Simulation summary

(100) surface of HfF4, reaction Hf(OCH3)2* + 2 F* → Hf vacancy + HfF2(OCH3)2(g) at a top Hf atom (originally bonded to 6 F), surface unit cell of 1.52 nm²; HSE06-D3(BJ)//r2SCAN+rVV10 (remark: not checked against measurements; a state may be metastable); desorption energy of the etch product 3.80 eV
fluorinated α-Al2O3(0001) with 15.3×10¹⁴ F/cm², reaction Al(HCOO)3* → Al vacancy + Al(HCOO)3(g) at a top Al atom (originally bonded to 3 O and 3 F), surface unit cell of 1.37 nm²; RPBE//r2SCAN+rVV10 (remark: not checked against measurements); desorption energy of the etch product 0.13 eV
amorphous AlOF (a-AlOF), reaction Al(C2H5)3* → Al vacancy + Al(C2H5)3(g) at a top Al atom (originally bonded to 4 F and 2 O), rebuilt surface, 1.39 nm² simulation cell; ωB97M-V//r2SCAN+rVV10 (remark: not checked against measurements; a state may be metastable; one site of one small amorphous model); desorption energy of the etch product 2.00 eV
(01-12) surface of InF3, reaction In(hfac)2* + F* → In vacancy + InF(hfac)2(g) at a top In atom (originally bonded to 6 F), surface unit cell of 1.17 nm²; rev-vdW-DF2//r2SCAN+rVV10 (remark: not checked against measurements; a state may be metastable; crowded by its periodic images); desorption energy of the etch product 2.92 eV
β-ZrF4(100) with one added ZrF4 unit, reaction Zr(acac)* + 3 F* → ZrF3(acac)(g) at the added Zr atom (originally bonded to 6 F), 1.54 nm² cell; RPBE//r2SCAN+rVV10 (remark: not checked against measurements); desorption energy of the etch product 0.00 eV
amorphous AlF3 (a-AlF3), reaction AlBr2* + F* → Al vacancy + AlFBr2(g) at a top Al atom (originally bonded to 5 F), surface unit cell of 1.39 nm²; r2SCAN+rVV10 (remark: not checked against measurements; one site of one small amorphous model); desorption energy of the etch product 3.94 eV
five-coordinate site of ScF3(100), reaction ScCl2* + F* → Sc vacancy + ScFCl2(g) at a top Sc atom (originally bonded to 5 F), surface unit cell of 1.62 nm²; HSE06-D3(BJ)//r2SCAN+rVV10 (remark: not checked against measurements; a state may be metastable; the vacancy's form may be peculiar to r2SCAN+rVV10); desorption energy of the etch product 5.58 eV
fluorinated β-Ga2O3 (010) surface with an F coverage of 11.6 nm⁻², reaction Ga(NMe2)2* + F* → Ga vacancy + GaF(NMe2)2(g) at a top Ga atom (originally bonded to 3 F and 2 O), surface unit cell of 1.37 nm²; HSE06-D3(BJ)//r2SCAN+rVV10 (remark: not checked against measurements; a state may be metastable; the surface is metastable, as it has a lower form); desorption energy of the etch product 5.17 eV
(001) surface of CuCl2, reaction Cu(CH3CN)2* + 2 Cl* → Cu vacancy + CuCl2(CH3CN)2(g) at a top Cu atom (originally bonded to 4 Cl), surface unit cell of 1.67 nm²; rev-vdW-DF2//r2SCAN+rVV10 (remark: not checked against measurements; a lower magnetic state may exist; a state may be metastable; its electronic state is in doubt); desorption energy of the etch product 2.57 eV
bare (111) facet of bixbyite-structured In2O3, reaction InCl3(CH3CN)* + 3 H* (on O) → In vacancy holding 3 H + InCl3(CH3CN)(g) at a top In atom (originally bonded to 5 O), surface unit cell of 1.78 nm²; RPBE//r2SCAN+rVV10 (remark: not checked against measurements; a state may be metastable; the last uptake includes an O atom's return to its site); desorption energy of the etch product 0.82 eV
fluorinated wurtzite ZnO(10-10) with 11.9 F/nm², reaction Zn(CH3COO)2* → Zn vacancy + Zn(CH3COO)2(g) at a top Zn atom (originally bonded to 4 F and 1 O), surface unit cell of 1.34 nm²; HSE06-D3(BJ)//r2SCAN+rVV10 (remark: not checked against measurements; the surface is metastable, as it has a lower form); desorption energy of the etch product 3.33 eV
LaF3(0001), reaction La(Me2amd)* + 2 F* → La vacancy + LaF2(Me2amd)(g) (Me2amd = N,N'-dimethylacetamidinate) at a top La atom (originally bonded to 9 F), 1.33 nm² cell; RPBE//r2SCAN+rVV10 (remark: not checked against measurements); desorption energy of the etch product 1.84 eV